Computed values

Experimentally, AlCo (Pm-3m) has a band gap of 0 eV (metallic, no gap). B2 AlCo (Pm-3m) was studied in HSE06, where its calculated band gap equals 0.0 eV.
CuNiSn (P4/nmm) was studied in HSE06, where its calculated band gap equals 0.0 eV.
Within HSE06, AcLaTl2Se4 (P2/m) is found to have a calculated band gap of 2.3 eV.
Within PBEsol, Pb₂HgBeAs₄ (I-42m) (with the lattice vectors of BeHgSn₂As₄) is found to have a calculated band gap of 0.0 eV.